With r2SCAN meta-GGA, we obtain for a niobium dopant on a zinc site (Nb_Zn) in amorphous InGaZnO₄ (site-averaged value, EF = Ev, elemental references Nb (A2, bcc) and Zn (A3, hcp)) (remark: the same calculation in HSE06 failed its lab check; a learned potential made the glass; only 1 of 6 sites gave a value) a ΔEf (charge state +2) of -4.08 eV. Calculations on amorphous (Hf₀.₇Ti₀.₃)O₂ with r2SCAN+rVV10 (remark: a learned potential made the glass) yield a density of 7.765 g/cm³, a Young's modulus of 130.574 GPa, a ⟨CN_cation⟩ of 6.095, an avg. bond length of 2.058 Å and an energy of formation ΔEf of -3.592 eV per atom. Calculations on amorphous Ta-Zr-Hf-O (cation ratio Ta:Zr:Hf = 69:25:6) with r2SCAN meta-GGA (remark: a learned potential made the glass) yield a total dielectric constant (electronic + ionic) of 21.001. With HSE06 hybrid DFT, we obtain for a sulfur dopant on an oxygen site (S_O) in amorphous La₂Si₂O₇ (remark: this method failed its lab check; a learned potential made the glass) a CTL standard deviation across sites, (+2/+1), relative to E_VBM of 0.40 eV, a CTL standard deviation across sites, (+1/0), relative to E_VBM of 0.32 eV, a CTL standard deviation across sites, (0/-1), relative to E_VBM of 0.25 eV and a CTL standard deviation across sites, (+2/0), relative to E_VBM of 0.32 eV. With r2SCAN meta-GGA, we obtain for amorphous Al₃₂.₁Hf₅.₅Zr₄.₆O₃₆.₄N₂₁.₄ (remark: a learned potential made the glass) a total dielectric constant (electronic + ionic) of 12.161. With r2SCAN+rVV10, we obtain for amorphous germanium-antimony-selenium (15 at.% Ge, 34 at.% Sb and 51 at.% Se) (remark: a learned potential made the glass; its conductivities tend to be high) a minimum thermal conductivity κ_min at 300 K from the Cahill model of 0.27 W/m-K, a κ_min (Cahill-Pohl, high-T limit) of 0.28 W/m-K, a longitudinal sound velocity of 2.35 km s⁻¹ and a vT of 1.25 km s⁻¹. Calculations on amorphous Nb-Si-Ge-O (cation ratio Nb:Si:Ge = 39:37:24) with r2SCAN with HSE06's shift (remark: a learned potential made the glass) yield a theoretical Tauc band gap of 4.656 eV and a refractive index n at λ = 633 nm of 1.735. With r2SCAN with HSE06's shift, we obtain for amorphous In86Sn14 oxide (remark: a learned potential made the glass) a refractive index n at λ = 633 nm of 2.163. Calculations on amorphous (Hf₀.₆Zr₀.₂₈Ti₀.₁₂)O₂ with r2SCAN+rVV10 (remark: a learned potential made the glass) yield a constant-volume specific heat (harmonic approximation, 100 K) of 0.133 J/(g K), a constant-volume specific heat (harmonic approximation, 150 K) of 0.203 J/(g K), a constant-volume specific heat (harmonic approximation, 200 K) of 0.259 J/(g K), a constant-volume specific heat (harmonic approximation, 250 K) of 0.300 J/(g K), a constant-volume specific heat (harmonic approximation, 300 K) of 0.331 J/(g K) and a constant-volume specific heat (harmonic approximation, 400 K) of 0.369 J/(g K). With r2SCAN+rVV10, we obtain for amorphous Si-doped Al₂O₃ (10 cation % Si) (remark: a learned potential made the glass) a minimum thermal conductivity κ_min at 300 K from the Cahill model of 1.4 W/m-K, a κ_min (Cahill-Pohl, high-T limit) of 1.9 W/m-K, a longitudinal sound velocity of 8.11 km s⁻¹ and a vT of 4.49 km s⁻¹. With HSE06 hybrid DFT, we obtain for an iron dopant on an aluminum site (Fe_Al) in amorphous LaAlO₃ (avg. over sites) (remark: this method missed its lab check; a learned potential made the glass) a vertical CTL (-2 → -1) vs. VBM of 3.31 eV and an E_CBM − ε_vert(-2→-1) of 1.96 eV. Calculations on amorphous (Al₀.₇₈Y₀.₂₂)₂O₃ with r2SCAN+rVV10 (remark: a learned potential made the glass) yield a constant-volume specific heat (harmonic approximation, 100 K) of 0.213 J/(g K), a constant-volume specific heat (harmonic approximation, 150 K) of 0.355 J/(g K), a constant-volume specific heat (harmonic approximation, 200 K) of 0.477 J/(g K), a constant-volume specific heat (harmonic approximation, 250 K) of 0.575 J/(g K), a constant-volume specific heat (harmonic approximation, 300 K) of 0.652 J/(g K) and a constant-volume specific heat (harmonic approximation, 400 K) of 0.756 J/(g K). With r2SCAN+rVV10, we obtain for amorphous Si-B-Al-O (cation ratio Si:B:Al = 74:14:12) (remark: a learned potential made the glass) a constant-volume specific heat (harmonic approximation, 100 K) of 0.265 J/(g K), a constant-volume specific heat (harmonic approximation, 150 K) of 0.419 J/(g K), a constant-volume specific heat (harmonic approximation, 200 K) of 0.549 J/(g K), a constant-volume specific heat (harmonic approximation, 250 K) of 0.660 J/(g K), a constant-volume specific heat (harmonic approximation, 300 K) of 0.754 J/(g K) and a constant-volume specific heat (harmonic approximation, 400 K) of 0.899 J/(g K). With r2SCAN+rVV10, we obtain for amorphous Hf-Si-Mg-O (cation ratio Hf:Si:Mg = 57:24:19) (remark: a learned potential made the glass) a mean Born charge of Hf of 4.84 e, a mean Born charge of Mg of 2.18 e, a mean Born charge of O of -2.20 e and a mean Born charge of Si of 3.42 e. Calculations on amorphous arsenic-selenium-sulfur (10 at.% As, 76 at.% Se and 14 at.% S) with r2SCAN+rVV10 (remark: a learned potential made the glass) yield a constant-volume specific heat (harmonic approximation, 500 K) of 0.339 J/(g K) and a constant-volume specific heat (harmonic approximation, 600 K) of 0.341 J/(g K). Calculations on amorphous La60Ti35Si5 oxide with r2SCAN+rVV10 (remark: a learned potential made the glass; this method failed its lab check; its conductivities tend to be low) yield an Allen-Feldman thermal conductivity at 100 K of 0.408 W/m-K, an Allen-Feldman thermal conductivity at 150 K of 0.549 W/m-K, an Allen-Feldman thermal conductivity at 200 K of 0.649 W/m-K, an Allen-Feldman thermal conductivity at 250 K of 0.719 W/m-K, an Allen-Feldman thermal conductivity at 400 K of 0.828 W/m-K and an Allen-Feldman thermal conductivity at 500 K of 0.861 W/m-K. With r2SCAN+rVV10, we obtain for amorphous ITO (In:Sn = 66:34) (remark: a learned potential made the glass) a mean Born charge of In of 3.29 e, a mean Born charge of O of -2.11 e and a mean Born charge of Sn of 4.02 e. With HSE06 hybrid DFT, we obtain for a zirconium dopant on a silicon site (Zr_Si) in amorphous Si₂N₂O (remark: this method missed its lab check in oxides; a learned potential made the glass; often inside a band) a standard deviation of the site distribution of vertical levels for the 0 to -1 transition, referenced to the valence band top of 0.33 eV. Calculations on amorphous As29Ge26S28.4Se16.6 with HSE06 hybrid DFT (remark: a learned potential made the glass) yield a theoretical gap without tail states of 2.008 eV. Calculations on amorphous Al-P-Si-O (cation ratio Al:P:Si = 54:23:23) with r2SCAN+rVV10 (remark: a learned potential made the glass) yield a density of 2.568 g/cm³, a Young's modulus of 82.977 GPa, a ⟨CN_cation⟩ of 4.159, an avg. bond length of 1.688 Å and an energy of formation ΔEf of -2.935 eV per atom. Calculations on a bismuth dopant on a titanium site (Bi_Ti) in amorphous TiO₂ (averaged over sites, EF = E_VBM, chemical potentials from rhombohedral Bi and ω-phase Ti) with r2SCAN meta-GGA (remark: the same calculation in HSE06 failed its lab check; a learned potential made the glass) yield a ΔEf (charge state +1) of 6.39 eV, a ΔEf (charge state 0) of 7.85 eV, a ΔEf (charge state -1) of 8.70 eV and a ΔEf (charge state -2) of 11.63 eV. Calculations on amorphous Al-Zr-Ti-O (cation ratio Al:Zr:Ti = 56:39:5) with r2SCAN+rVV10 (remark: a learned potential made the glass) yield an electronic dielectric constant of 3.75 and a static dielectric constant (electronic + ionic) of 15.1. Calculations on amorphous Si₀.₅₈₅C₀.₄₁₅:H (35 at.% H, 2.136 g/cc) with r2SCAN+rVV10 (remark: a learned potential made the glass; the alloy has partly unmixed; this method failed its lab check; its conductivities tend to be low) yield an Allen-Feldman thermal conductivity at 100 K of 0.325 W/m-K, an Allen-Feldman thermal conductivity at 150 K of 0.475 W/m-K, an Allen-Feldman thermal conductivity at 200 K of 0.583 W/m-K, an Allen-Feldman thermal conductivity at 250 K of 0.663 W/m-K, an Allen-Feldman thermal conductivity at 400 K of 0.804 W/m-K and an Allen-Feldman thermal conductivity at 500 K of 0.852 W/m-K. Calculations on amorphous W₅SiB₄ with r2SCAN meta-GGA (remark: a learned potential made the glass) yield a Kubo–Greenwood electrical resistivity at 300 K of 183 micro-ohm cm.